DFT results

crystal & functional & remark & distance to the nearest Co atom (at the easiest hop's saddle) [Å] & height above the clean surface's outermost atom (at the easiest hop's saddle) [Å] & Bader charge (at the easiest hop's saddle) [e] & magnitude of its Hirshfeld spin moment (at the easiest hop's saddle) [μB] \\
\hline
isolated Cr adatom on Co(0001) & RPBE & functionals disagree on its spin & 2.43 & 2.02 & 0.49 & 4.30 \\